First-principles data

Calculations on Y2MnRe3Al4C2 [Fmmm] (on the lattice of Y2MnFe3Al4C2) with r²SCAN yield a lowest ω_opt(Γ) (< 0 if imaginary) of 55.65 cm⁻¹.
Calculations on Co1 Ge1 Mn1 Zr1 [#216] (-1.5% biaxial strain in the (001) plane) with SevenNet-0 (machine-learned potential) yield a lowest ω_opt(Γ) (< 0 if imaginary) of 81.93 cm⁻¹.
Calculations on Bi2 Na1 O6 Sc1 [#146] (-3% biaxial strain in the (0001) plane) with GGA-PBEsol yield a lowest ω_opt(Γ) (< 0 if imaginary) of 110.9 cm⁻¹.
With GGA-PBEsol, we obtain for In3 Zr1 [#139] (+1.2% biaxial strain in the (001) plane) a lowest ω_opt(Γ) (< 0 if imaginary) of 77.58 cm⁻¹.
With PET-OMat-S (machine-learned potential), we obtain for Ag2 Hg1 Se3 Si1 Te1 [#8] (+1.5% biaxial strain in the (001) plane) a lowest ω_opt(Γ) (< 0 if imaginary) of 18.84 cm⁻¹.
Calculations on C3 N6 Y2 [#12] (+2.4% biaxial strain in the (001) plane, other dimensions held) with GGA-PBEsol yield a lowest ω_opt(Γ) (< 0 if imaginary) of 103.7 cm⁻¹, a mean electronic dielectric constant ε∞ of 4.531 and an orientationally averaged refractive index in the long-wavelength limit of 2.129.
Calculations on Ag4 In1 Sn1 [#123] with r²SCAN yield a lowest ω_opt(Γ) (< 0 if imaginary) of 50.21 cm⁻¹.
Calculations on Fe2 Nb5 Ta1 [#139] with GGA-PBEsol yield a lowest ω_opt(Γ) (< 0 if imaginary) of 128.5 cm⁻¹.
Calculations on In1 Rh1 Ti4 [#123] with GGA-PBEsol yield a lowest ω_opt(Γ) (< 0 if imaginary) of 98.44 cm⁻¹.
Calculations on Y2Fe4Si3Ge [Amm2] (-1.2% biaxial strain in the (001) plane) with PET-OMat-S (machine-learned potential) yield a lowest ω_opt(Γ) (< 0 if imaginary) of 102.7 cm⁻¹.
With r²SCAN, we obtain for O1 Sc2 Zn1 [#160] (on the lattice of MgSc2O) a lowest ω_opt(Γ) (< 0 if imaginary) of 81.93 cm⁻¹.
Calculations on Cu3 Ga3 Se8 Si1 [#81] with HSE yield a lowest ω_opt(Γ) (< 0 if imaginary) of 58.22 cm⁻¹.
Calculations on Ge3 O8 Sn1 [#65] with GGA-PBEsol yield a lowest ω_opt(Γ) (< 0 if imaginary) of 130.3 cm⁻¹, a mean phonon thermal conductivity κph at a temperature of 300 K of 24.44 W/(m·K) and a mean phonon thermal conductivity κph at 300 K, excluding phonon-isotope scattering of 25.49 W/(m·K).
Calculations on Hg2SnSiAs4 [I-42m] with GGA-PBEsol yield a lowest ω_opt(Γ) (< 0 if imaginary) of 14.17 cm⁻¹.
With GGA-PBEsol, we obtain for Ag1 Ti2 [#139] (-1.5% uniaxial strain along [001], other dimensions held) a lowest ω_opt(Γ) (< 0 if imaginary) of 137.5 cm⁻¹.
Calculations on AgAlTe2 [I-42d] with r²SCAN yield a lowest ω_opt(Γ) (< 0 if imaginary) of 31.85 cm⁻¹, a mean phonon thermal conductivity κph at a temperature of 300 K of 1.810 W/(m·K), an in-plane (⊥ c) lattice thermal conductivity at 300 K of 1.863 W/(m·K), a lattice thermal conductivity in the c direction at 300 K of 1.703 W/(m·K) and a mean phonon thermal conductivity κph at 300 K, excluding phonon-isotope scattering of 1.817 W/(m·K).